Simulation summary

* interstitial O in amorphous In-Ga-Zn oxide (In:Ga:Zn = 2:1:2), at a site where it rests at charge 0 as a peroxide ion, with O bonded to Ga at 1.93 Å, In at 2.32 Å, In at 2.50 Å, and O bonded to Ga at 1.99 Å, Zn at 2.05 Å: HSE06 (relaxed in HSE06) (remark: a learned potential made the glass; not checked against measurements, and a related check on crystals missed; the RPA puts such levels lower in energy; one site in one model; includes a lasting rearrangement of the glass) trap depth Ec − Et (0/2-) 0.81 eV
* oxygen vacancy in amorphous In–Ga–Zn–O (In:Ga:Zn = 10:1:1), 177-atom sample no. 1: DD-PBE0 (remark: a learned potential made the glass; not checked against measurements) Ec − E(+2/0), lowest-energy site for each charge state -0.41 eV
* a-In-Zn-O (In:Zn = 5:1) containing an O_i defect, at a site where it rests at charge 0 as a peroxide ion, with O bonded to In at 2.13 Å, In at 2.21 Å, and O bonded to In at 2.14 Å, In at 2.33 Å, In at 2.63 Å: DFT-r2SCAN (remark: a learned potential made the glass; not checked against measurements, and a related check on crystals missed; a single hole may be bound too weakly; one site in one model; includes a lasting rearrangement of the glass) trap depth Ec − Et (0/-) -0.05 eV, trap level Et − Ev (0/-) 0.75 eV, trap level Et − Ev (-/2-) 0.22 eV
* interstitial O in amorphous In-Zn oxide (In:Zn = 1:3), at a site where it rests at charge 0 as a peroxide ion, with O bonded to Zn at 2.01 Å, Zn at 2.09 Å, In at 2.21 Å, and O bonded to Zn at 1.97 Å, In at 2.15 Å: DD-PBE0 (remark: a learned potential made the glass; not checked against measurements, and a related check on crystals missed; one site in one model) trap depth Ec − Et (0/2-) 0.76 eV, trap level Et − Ev (0/2-) 2.08 eV